First-principles data

SrCu2Ga (space group R-3m), (0001) surface orientation, [11-20] transport direction, no grain boundaries, purely diffuse surface scattering / r2SCAN + a Boltzmann size-effect model (remark: not checked against measurements; its bulk resistivity comes from a calculation that missed its lab check) / thin-film resistivity at 295 K (5 nm thick) 12.2 μΩ cm / thin-film resistivity at 295 K (10 nm thick) 11.1 μΩ cm / thin-film resistivity at 295 K (20 nm thick) 10.6 μΩ cm
ScF3(100) at its sixfold site, reaction Sc* + F* + Al(CH3)3(g) → Sc(CH3)* + AlF(CH3)2(g) at a top Sc atom (originally bonded to 6 F), 1.62 nm² cell / RPBE//r2SCAN+rVV10 (remark: not checked against measurements) / reaction energy of the ligand's uptake 0.56 eV
gaseous WCp, name: (cyclopentadienyl)tungsten / r2SCAN-D4//ωB97X-D3(BJ) (remark: not checked against measurements; a ground state's spin is unsure; a structure keeps a stray imaginary mode; the ion may have a lower form) / adiabatic ionization energy 6.22 eV
Ta(cyclo[CCHCHCHCH]) adsorbed on N-terminated ε-TaN(10-11) / RPBE//rev-vdW-DF2 (remark: the same calculation in rev-vdW-DF2 missed its lab check) / formation energy (against Ta(s), CH4(g) and H2(g)) 6.00 eV
the gas-phase dissociative electron attachment e⁻ + Zr(OMe)4(CO) → Zr(OMe)3(CO) + OCH3⁻ / ωB97M-V//ωB97X-D3(BJ) (remark: not checked against measurements) / thermochemical threshold energy at 0 K 2.97 eV
Pca2_1 ZrO2 (010) slab in vacuum (6 cation layers), polar axis along c, under +1.5% biaxial strain, clean surfaces / r2SCAN+rVV10 (remark: not checked against measurements) / energy of the equally strained crystal that it was cut from relative to the bulk monoclinic (P21/c) phase without strain 52.3 meV per cation
isolated Mo⁰–Au⁰ atom pair, spin treatment: unrestricted, state: lowest found / scalar-relativistic LDA (remark: unlike r2SCAN's) / net number of unpaired spins (0.7 Å apart) 3 / net number of unpaired spins (1.5 Å apart) 3
amorphous HfO2 with 6.7 OH per nm², reaction WCl5 → WCl4* + Cl*, 1.19 nm² cell / optB88-vdW//r2SCAN+rVV10 (remark: r2SCAN+rVV10 missed its lab check on barriers; a higher saddle may lie on the way; includes a rearrangement of the surface; one patch of a glass that a learned potential made; other bonds change too) / activation barrier (from the adsorbed state) 0.37 eV
V_O + F near the interface of a-HfO2 on a-In2O3, depth in a-HfO2 = 1.0 Å, relative to interface 1 / HSE (remark: one site in one model; a lower structure may be missing; not checked against measurements) / passivation reaction energy (negative if exothermic) exchanging atoms with F2 molecules (Fermi level at mid-gap of amorphous In2O3) -3.24 eV / passivation reaction energy (negative if exothermic) from HF, releasing 1/2 H2 (Fermi level at mid-gap of amorphous In2O3) -0.33 eV
SiH2Cl2···Al(CH3)2Cl product complex formed by gas-phase ligand exchange between SiHCl3 and AlH(CH3)2, singlet state / ωB97X-D3(BJ) / Si-Cl distance (bond that the reaction breaks) 3.20 Å / Si-Cl Mayer bond order (bond that the reaction breaks) 0.10 / Al-H distance (bond that the reaction breaks) 3.44 Å / Al-H Mayer bond order (bond that the reaction breaks) 0.00 / Si-H distance (bond that the reaction forms) 1.47 Å / Si-H Mayer bond order (bond that the reaction forms) 0.95
Sc-doped wurtzite AlN with Sc on 50% of cation sites, confined to alternate (0001) planes, σ = 0, Al24Sc24N48 cell, lowest unconstrained +P → −P path found for 48 f.u. / HSE06 on r2SCAN+rVV10 geometries / theoretical band gap (at the transition state) 2.99 eV
amorphous SiO2 surface with 4.1 OH groups per nm², band of the O-H stretch of weakly hydrogen-bonded OH bonded to Si (one mode per cell) at the reacting site after the step O-H* + SiMe3Cl → O-SiMe3* + HCl, slab model with a cell area of 1.5 nm² / r2SCAN+rVV10 (remark: not checked against measurements; one small patch, and a learned potential made the glass; the product may have lower forms) / infrared intensity (per cell, field normal to the surface) 6.4 km/mol